Simulation summary

Task: estimate the TASK on r2SCAN geometries result for AlN (P63mc) with C on 6.25% of the Al sites (3.0×10²¹ cm⁻³) (periodic array of neutral dopants, at the undoped r2SCAN lattice, site symmetry m, no spin-orbit coupling) (remark: not checked against measurements).
Answer: energy shift of the top of the valence band on doping, with the cores of the host atoms lined up -0.042 eV, retained spectral weight at the valence band maximum (VBM) 66 %, C contribution to the valence band maximum 1.1 %, difference in valence band edge energy between spin channels (minority minus majority) 0.037 eV, CBM shift upon doping, with host-core alignment -0.366 eV and remaining spectral weight at the bottom of the conduction band 53 %

Task: estimate the r2SCAN+rVV10 on rescaled r2SCAN geometries result for Br bound to the Ru vacancy in RuSi (ruthenium monosilicide) [#221] (Br coordinated by 8 Si and 4 Ru) (remark: not checked against measurements; the small cell strains the interstitial, raising its energy).
Answer: ZPE-uncorrected E_bind(Br_i–vacancy) with attraction taken as positive 5.12 eV and E_b(Br–vacancy) for interstitial Br (positive = bound, incl. r²SCAN ZPE) 5.13 eV